{"compound": "a free-standing (100) film of 6 cation layers cut from polar orthorhombic (Pca21) Hf0.5Zr0.5O2", "system": "polar axis c, Hf and Zr in alternate planes, 1×2 cell, bare, doped with 1 N for O and 1 F for O per 51 Å² cell, dopants in the outermost cation layer at the face with the lower vacuum level before doping", "method": "r2SCAN on r2SCAN+rVV10 geometries", "remark": "the same calculation in r2SCAN+rVV10 missed its lab check; the doped film is only metastable; the doped film is only metastable with the dopants in the middle", "segregation energy (mid-slab reference, negative values favourable) [eV per N]": -0.801}
{"compound": "amorphous In2O3", "system": "O atom (bonded to 4 In; 2.72 Å from the defect) at an O vacancy (charge 0; the missing O was bonded to 4 In; nearest metals In at 1.7 Å, In at 2.2 Å, In at 2.3 Å, In at 2.6 Å and In at 3.8 Å)", "method": "HSE06 on r2SCAN geometries", "remark": "such values missed their lab check; a learned potential made the glass; it may ionize in a larger cell; includes a lasting rearrangement of the glass; the sign means little, as η is near 1", "electric quadrupole coupling constant C_Q of the O-17 nucleus [MHz]": 4.37}
{"compound": "clean GaAs(001)-β2(2×4)", "system": "reaction CBr4(g) → CBr3* + Br* (dissociative adsorption) at the two atoms of one dimer (bare As and bare As), the dimer is a top one, 2.55 nm² cell", "method": "RPBE//r2SCAN+rVV10", "remark": "not checked against measurements", "reaction energy relative to the separated reactants [eV]": 0.15}
{"compound": "HfSi", "space_group": "Pnma, No. 62", "system": "complex formed by interstitial N and a missing Hf atom (N_{i}–v_{Hf})", "method": "r2SCAN", "remark": "not checked against measurements", "formation energy relative to the most stable N site in the extreme Hf-rich limit, where a native defect has zero formation energy [eV]": 6.28, "formation energy relative to the most stable N site in the extreme Si-rich limit, where a native defect has zero formation energy [eV]": 0.00, "formation energy above that of the most favorable N site, for chemical potentials at the middle of their allowed range [eV]": 2.35}
{"compound": "m-HfO2(001), clean surface", "system": "etch step Br2(g) → Br (on 1 Hf and 1 O) + Br (on 2 Hf), with the surface's Hf-O formed, and Hf-O parted (Br2 breaking its Br-Br bond), 1.06 nm² cell", "method": "ωB97M-V//r2SCAN+rVV10", "remark": "not checked against measurements; a higher saddle may lie on the way; the saddle covers only a later part of the step; the saddle covers only part of the step; the surface is metastable, as it has a lower form", "reverse barrier [eV]": 0.47}
{"compound": "hydroxylated monoclinic ZrO2(001) (bridging OH density 7.5 nm⁻²)", "system": "band of the antisymmetric Zr-O stretch of OH bonded to two Zr (2 modes per cell) at the reacting site after the step O-H* + MoO2Cl2 → O-MoO2Cl* + HCl, 1.1 nm² cell", "method": "r2SCAN+rVV10", "remark": "the product may have lower forms", "average bond length for the stretching mode [angstrom]": 2.109, "longitudinal Cartesian force constant between the bonded atoms [eV/Å²]": 6.2}
{"compound": "amorphous indium gallium zinc oxide with an atomic ratio of In:Ga:Zn = 3:2:1", "system": "Zn atom (bonded to 5 O; 3.55 Å from the defect) at an O vacancy (charge 0; the missing O was bonded to 1 In and 2 Ga; nearest metals Ga at 1.5 Å, Ga at 1.7 Å, In at 2.7 Å, Ga at 3.3 Å and Zn at 3.6 Å)", "method": "r2SCAN", "remark": "such values missed their lab check; a learned potential made the glass", "C_Q(⁶⁷Zn) [MHz]": 25.4, "electric-field-gradient (EFG) asymmetry η": 0.74}
{"compound": "an extra Mo atom in hydrogenated amorphous silicon carbonitride (SiCN:H) with 21% H", "system": "charge 0, mean over cells' lowest sites", "method": "r2SCAN", "remark": "this method missed its lab check; the glass is a bond-switching model; the guest binds to a flaw of the glass in some cells", "NN distance around Mo [angstrom]": 1.86}
{"compound": "hydroxylated α-Al2O3(0001), with 15.3 bridging OH per nm²", "system": "reaction O-AlMe(OiPr)* + N2O → O-Al(OMe)(OiPr)* + N2 (oxidant's insertion; following O-H* + AlMe2(OiPr) → O-AlMe(OiPr)* + CH4; the grafted Al is bonded to one O and one OH of the surface), 1.37 nm² cell", "method": "HSE06-D3(BJ)//r2SCAN+rVV10", "post-reaction slab LUMO (vs. vacuum, any volatile product removed) [eV]": -0.97}
{"compound": "interstitial O near the interface of amorphous HfO2 on amorphous InGa3Zn2O8", "system": "3.1 Å into the amorphous HfO2 from interface 1, bonded to 1 Hf + 2 O at charge +2, bonded to 4 Hf at charge -2", "method": "TASK", "remark": "one site in one model; includes a wider rearrangement of the stack; the defect moves or rebonds away from this site; not converged with the cell's size; its depth differs with its charge; the same calculation in HSE06 missed its lab check", "U_eff (q = 0) [eV]": 0.19, "U_eff (q = -1) [eV]": -0.11}
{"compound": "AlN", "system": "complex formed by substitutional Ge on the Al site and substitutional Sc on the Al site (Ge_{Al}–Sc_{Al}), charge 0, spin 1/2, about C1 symmetry, nucleus: N with 3 Al at 1.88 to 1.91 Å and 1 Ge at 1.93 Å, 1.93 Å from the atom with the most spin", "method": "r2SCAN on HSE06 geometries", "remark": "this charge is never the stable one", "CQ(¹⁴N) [MHz]": 1.71, "∫(ρ↑ − ρ↓) dV over the atom's Voronoi cell [electrons]": 0.089}
{"compound": "monoclinic ZrO2, space group P21/c, with Ba on 6.25% and Nb on 12.5% of cation sites", "system": "stress-free, one quasi-random Zr26Nb4Ba2O64 cell", "method": "HSE06 on r2SCAN+rVV10 geometries", "remark": "not checked against measurements", "calculated bandgap energy (counting any defect levels) [eV]": 4.20}
{"compound": "amorphous indium gallium zinc oxide with an atomic ratio of In:Ga:Zn = 4:1:1", "system": "O atom (bonded to 4 In; 2.90 Å from the defect) at an O vacancy holding one H (charge +1; as H on metal; the missing O was bonded to 3 In and 1 Zn; nearest metals In at 2.2 Å, In at 2.3 Å, Zn at 2.5 Å, In at 2.6 Å and Ga at 3.3 Å)", "method": "r2SCAN", "remark": "not checked against measurements; a learned potential made the glass; without the cell's charged background, about 0.2 eV higher per unit of positive charge; with the core hole its sign may differ", "initial-state oxygen 1s core-electron binding energy minus its mean value in the film without defects [eV]": 0.01, "initial-state O 1s core-level shift (CLS) from the same atom's binding energy in the pristine structure [eV]": 0.02}
{"compound": "zinc blende Al0.67Sc0.33N with Ca on 8.33% of the cation sites and Ti on 8.33% of the cation sites", "system": "stress-free, one quasi-random Al24Sc16Ti4Ca4N48 cell", "method": "r2SCAN+rVV10", "remark": "not checked against measurements", "E − Ewz [meV per formula unit]": 125.2}
{"compound": "interstitial H near the interfaces of the HfO2/SiO2 stack on Si(001)", "system": "1.3 Å into the amorphous SiO2 from interface 1, the upper (001) face of Si against SiO2, bonded to 1 Si at charge +1, bonded to 1 Si at charge -1", "method": "HSE06", "remark": "one site in one model; its rebonding leaves an atom further out short of a bond; not converged with the cell's size; this method missed its lab check", "U_eff (q = 0) [eV]": -0.25}
{"compound": "bimolecular gas-phase abstraction step O + Zn(CH3)2 → Zn(CH2)(CH3) + OH", "method": "transition-state theory with Eckart tunneling on ωB97M-V//ωB97X-D3(BJ)", "remark": "in ωB97M-V at 300 °C it's limited by collisions, so only an upper bound; overstated, as the saddle lies below the reactants; the pair may be trapped as a complex", "base-10 logarithm of the limiting high-pressure rate constant k∞ in cm³ molecule⁻¹ s⁻¹ at 100 °C": -9.2, "base-10 logarithm of the limiting high-pressure rate constant k∞ in cm³ molecule⁻¹ s⁻¹ at 200 °C": -9.2, "base-10 logarithm of the limiting high-pressure rate constant k∞ in cm³ molecule⁻¹ s⁻¹ at 300 °C": -9.1, "base-10 logarithm of the limiting high-pressure rate constant k∞ in cm³ molecule⁻¹ s⁻¹ at 400 °C": -9.1}